Simulation summary

crystal  symmetry  system  functional  remark  electron affinity [eV]  experimental value
PbSb2O6-type calcium metaantimonate  -  (11-20) surface, 7.9 Å thick film  HSE06@PBE  -  5.09  -
Ga5InSeTe5  Cm  two-dimensional crystal, 1L  HSE06@PBE  doubtful  3.57  -
Ge3Si  P3m1  (11-20) surface, H-passivated thin film, t = 4.0 Å  r2SCAN meta-GGA  -  2.73  -
BiS3Sb  P21/m  two-dimensional crystal, 3 layers thick  r2SCAN+D3(BJ)-ATM  -  5.07  -
HfS8Zr3  P-3m1  two-dimensional crystal, 2 layers thick  DFT-LDA  -  5.64  -
InGaSeTe  R3m  sheet, 2 layers  HSE06@PBE  doubtful  3.46  -
C2GeSi2Sn  Cm  (010) surface, 6.9 Å thick film  DFT (PBEsol)  -  4.58  -
indium monophosphide  -  (110)-cut slab, thickness of about 10 Å, with substitution of the outermost P by N  PBE+D4  -  4.59  -
BiSbSeTe2  R3m  sheet, 2 layers  r2SCAN+rVV10  doubtful  4.99  -
theta-aluminum(III) oxide  -  (001) surface, 11.0 Å thick film  DFT (PBE)  -  3.82  Al2O3 (amorphous): electron affinity 3 eV
1T-platinum(IV) selenide  P-3m1  two-dimensional crystal, 1L  DFT-LDA  -  4.63  -
CdHgTe2  P3m1  (11-20) surface, 11.7 Å thick film  PW91  -  4.15  -